First-principles data

rev-vdW-DF2 run on reaction Ru(cymene)(chd)* → Ru(cymene)* + chd* on Ru(0001), chd: 1,3-cyclohexadiene, cymene: p-cymene (remark: this method puts whole depositions too far uphill) finished: reaction energy at infinite separation of the adsorbed species = -2.46 eV
rev-vdW-DF2//r2SCAN+rVV10 run on amorphous SiO2 with 4.1 OH per nm², reaction [C2H3O2]* + Mo(NMe2)4 → NMe2* + [C2H3O2]Mo(NMe2)3 (Mo(NMe2)4 = tetrakis(dimethylamido)molybdenum) at a full inhibitor layer of acetic acid (bound by AcOH + OH* → C2H3O2* + H2O; 3.4 per nm²), 1.45 nm² cell (remark: not checked against measurements; one patch of a glass that a learned potential made; the slab has a lower form) finished: final-state energy with products adsorbed, relative to reactants at infinite separation = -0.79 eV, reaction energy between isolated reactants and isolated products = 0.03 eV
optB88-vdW//rev-vdW-DF2 run on surface step MoO2Cl2* + B* → MoO2Cl* + BCl* on the (111) face of molybdenum (remark: this method puts whole depositions too far uphill) finished: reaction energy at infinite separation of the adsorbed species = 0.11 eV
rev-vdW-DF2//r2SCAN+rVV10 run on OH-terminated amorphous Al2O3 (7.2 OH nm⁻²), reaction OH* + FC6H4NH2 → C6H5FN* + H2O, 1.11 nm² periodic slab model (remark: not checked against measurements; one patch of a glass that a learned potential made; the slab has a lower form) finished: final-state energy with products adsorbed, relative to reactants at infinite separation = -0.24 eV, reaction energy between isolated reactants and isolated products = 0.22 eV, reaction energy from the separated reactants to the separated products, with the surface annealed = 0.03 eV, ΔE_des (gaseous product) = 0.45 eV
r2SCAN+rVV10 run on otherwise unpassivated Si(001)-(2×1), reaction SH* → S* + H* (decomposition of an adsorbed fragment; the group's H moves to a surface Si atom that is two bonds from its site, and its S atom bonds to a surface Si atom that is two bonds from its site) at the two atoms of one dimer (Si-SH and Si-H), 2.36 nm² simulation cell (remark: not checked against measurements) finished: E_rxn to the product, at the best site located = -0.60 eV
rev-vdW-DF2 run on CH3NH2* → CH2NH2* + H* on the Si-terminated C54-TiSi2(111) surface (remark: not checked against measurements) finished: reaction energy at infinite separation of the adsorbed species = 0.22 eV